Calculated properties

r²SCAN+rVV10 shifted to the HSE06 gap run on Cs2Pt3Po4 in Fmmm, #69 finished: computed energy difference ΔE (absorption onset minus band gap) = 0.12 eV, direct-transition absorption onset at α = 10 × 10⁴ cm⁻¹ = 1.80 eV, coefficient of direct absorption for 589 nm light = 25 per μm, ideal solar cell efficiency for a 0.5 μm thick absorber with direct absorption only = 28.4 %
r²SCAN shifted to the HSE06 gap run on Mg2ZnP2 in P3m1 finished: computed energy difference ΔE (absorption onset minus band gap) = 0.70 eV, direct-transition absorption onset at α = 10 × 10⁴ cm⁻¹ = 2.99 eV, coefficient of direct absorption for 589 nm light = 0.00 per μm, ideal solar cell efficiency for a 0.5 μm thick absorber with direct absorption only = 9.8 %
r²SCAN shifted to the HSE06 gap run on PbNbF6 in C2/m, #12 finished: computed energy difference ΔE (absorption onset minus band gap) = 0.17 eV, direct-transition absorption onset at α = 10 × 10⁴ cm⁻¹ = 7.96 eV, coefficient of direct absorption for 589 nm light = 0.00 per μm, ideal solar cell efficiency for a 0.5 μm thick absorber with direct absorption only = 4.1 %
r²SCAN+U shifted to the HSE06 gap run on Sr4Ti3MoO12 in C2/m, #12 finished: computed energy difference ΔE (absorption onset minus band gap) = 1.09 eV, direct-transition absorption onset at α = 10 × 10⁴ cm⁻¹ = 2.07 eV, coefficient of direct absorption for 589 nm light = 19 per μm, ideal solar cell efficiency for a 0.5 μm thick absorber with direct absorption only = 8.9 %
r²SCAN shifted to the HSE06 gap run on MnScInS3 in Pnma, #62 finished: computed energy difference ΔE (absorption onset minus band gap) = 0.26 eV, direct-transition absorption onset at α = 10 × 10⁴ cm⁻¹ = 2.02 eV, coefficient of direct absorption for 589 nm light = 11 per μm, ideal solar cell efficiency for a 0.5 μm thick absorber with direct absorption only = 26.3 %
r²SCAN+U shifted to the HSE06 gap run on Sr2YCu2MnO7 in Ima2, #46 finished: computed energy difference ΔE (absorption onset minus band gap) = 0.09 eV, direct-transition absorption onset at α = 10 × 10⁴ cm⁻¹ = 2.72 eV, coefficient of direct absorption for 589 nm light = 0.00 per μm, ideal solar cell efficiency for a 0.5 μm thick absorber with direct absorption only = 16.6 %
r²SCAN+rVV10 shifted to the HSE06 gap run on CsKTlSb in Amm2, #38 finished: computed energy difference ΔE (absorption onset minus band gap) = 0.04 eV, direct-transition absorption onset at α = 10 × 10⁴ cm⁻¹ = 1.39 eV, coefficient of direct absorption for 589 nm light = 21 per μm, ideal solar cell efficiency for a 0.5 μm thick absorber with direct absorption only = 20.9 %
r²SCAN+rVV10 shifted to the HSE06 gap run on Sr4Sn2Se9 in Pbam, #55 finished: computed energy difference ΔE (absorption onset minus band gap) = 0.29 eV, direct-transition absorption onset at α = 10 × 10⁴ cm⁻¹ = 2.33 eV, coefficient of direct absorption for 589 nm light = 5.6 per μm, ideal solar cell efficiency for a 0.5 μm thick absorber with direct absorption only = 23.8 %